An O atom (bonded to 3 In and 1 Zn at 2.06 to 2.22 Å) in a-In-Zn-O (cation ratio In:Zn = 1:5) (pristine, quenched model 4) was studied in HSE06 on r2SCAN geometries (remark: such values missed their lab check; a learned potential made the glass; the sign means little, as η is near 1), where its oxygen-17 quadrupolar coupling C_Q equals 2.82 MHz.